ωB97M-V//ωB97X-D3(BJ) gives gaseous Ru(EtCp)2 (name: bis(ethylcyclopentadienyl)ruthenium) a Ru 4d contribution to the hole orbital after ionisation without geometry relaxation of 85 %, a C 2p contribution to the hole orbital after ionisation without geometry relaxation of 13 % and a root-mean-square orbital radius r_rms of the electron removed by vertical ionization of 1.4 angstrom.

a collision-limit estimate on ωB97M(2)//PBE0-D3(BJ) gives the gas-phase reaction Ag(hfac)(thf) → Ag(hfac) + THF (hfac: hexafluoroacetylacetonato, thf: tetrahydrofuran) (remark: not checked against measurements) a log10 of the upper-bound first-order rate constant (s⁻¹) in the high-pressure limit at 200 °C of 9.4, a log10 of the upper-bound first-order rate constant (s⁻¹) in the high-pressure limit at 300 °C of 11.1 and a log10 of the upper-bound first-order rate constant (s⁻¹) in the high-pressure limit at 400 °C of 12.2.

HSE06 on r2SCAN geometries predicts that an O atom (bonded to 4 In; 2.52 Å from the defect) at an O vacancy holding one H (charge -1; as H on metal; the missing O was bonded to 4 In; nearest metals Ga at 1.6 Å, In at 2.2 Å, In at 2.3 Å, In at 2.6 Å and In at 3.7 Å) in indium gallium oxide (amorphous, 3 In per 1 Ga) (remark: such values missed their lab check; a learned potential made the glass; it may ionize in a larger cell; metals trap two of the electrons, and in HSE06 such forms are almost never as stable as charge +1) has a C_Q(¹⁷O) of 3.09 MHz.

r2SCAN+rVV10 gives SiH3 adsorbed on a bare CoSi2(111) slab with a Si-Co-Si surface trilayer (adsorbed as the whole molecule, 0.91 per square nanometre) a shortest Si–Si adsorbate–surface bond of 2.45 angstrom, a shortest interfacial Si-Co bond, adsorbate Si to substrate Co of 2.22 angstrom, a shortest interfacial H-Si bond, adsorbate H to substrate Si of 1.66 angstrom and a largest-magnitude change in Si-H bond length on adsorption (signed) of 0.223 angstrom.

optB88-vdW//rev-vdW-DF2 gives the reaction Al(CH3CH(CH2)CH3)3F* → Al(CH3CH(CH2)CH3)2F* + CH3CH(CH2)CH3* on Al/Rh-terminated RhAl(110) (remark: the same calculation in rev-vdW-DF2 missed its lab check) an ETS − EIS, with the adsorbed reactant as initial state of 0.73 eV.

DFT (LDA) predicts that Hf0.5Zr0.5O2 (Pca2₁) doped with Ce at 6.25% of the cation sublattice ((111) layer biaxially strained by +3%, one Hf15Zr15Ce2O64 quasirandom cell, no configurational averaging) (remark: not checked against measurements) has a direction-averaged clamped-strain static permittivity of 28.8, a film k value (static, out-of-plane, fixed strain) of 27.4, an orientationally averaged ε∞ of 5.48, a long-axis (a) static dielectric constant, strain-clamped of 23.2, an ε22^S (static) of 31.1 and an εcc(0) at fixed strain, c being the polar axis of 32.2.

r2SCAN+rVV10 gives SiF3 on α-cristobalite SiO2(101) with 4.9 single silanols per nm² (adsorbed as the whole molecule, 0.61 per square nanometre) (remark: at best metastable, as a reacted form is lower in r2SCAN+rVV10) a surface distortion energy of 0.15 eV, an adsorbate deformation energy of 0.12 eV, an interaction energy between the deformed adsorbate and the deformed surface of -0.80 eV, a dispersion component of the adsorption energy from the nonlocal correlation functional of -0.17 eV, a ΔZPE of adsorption of 0.03 eV and a highest adsorbate harmonic frequency of 914 cm-1.

LAK on r2SCAN geometries gives c-Si (Fd-3m) at a substitutional Bi doping level of 9.2×10²⁰ cm⁻³ (atomic fraction 1.85%) (periodically repeated neutral dopants, lattice constants fixed at the undoped r2SCAN values, no SOC) (remark: the same calculation in HSE06 missed its lab check) a Fermi energy EF above the valence-band maximum (VBM) of 1.311 eV, an optical m* for n-type carriers of 0.387 m_0 and a bare free-carrier plasmon energy of 1.81 eV.